Co6Cu (#12), (001) surface plane, t_film = 14.7 Å; r2SCAN meta-GGA; net spin moment: 1.60 Bohr magnetons per atom
RuRhPt2Co2Al6 (#107); DFT (PBEsol); net spin moment: 0.06 Bohr magnetons per atom
ZrVSnSe6 (#8), 2D form, 1 ML; HSE06+D3(BJ); net spin moment: 0.14 Bohr magnetons per atom
LiEuO2 (#62); HSE06 hybrid DFT; net spin moment: 1.50 Bohr magnetons per atom